The band of the rock of CH3 bonded to Si (mixed with the antisymmetric Si-C stretch of CH3 bonded to Si; the 3rd highest in wavenumber of 3 such; 3 modes per cell) at the reacting site after the step SiMe3(NMe2) → SiMe3* + NMe2* on bare monoclinic HfO$_{2}$ ($\bar{1}$11) slab (in-plane cell area of 1.3 nm²) was studied in r2SCAN+rVV10 (remark: the product may have lower forms), where its share of the assigned vibration in the band equals 67 %.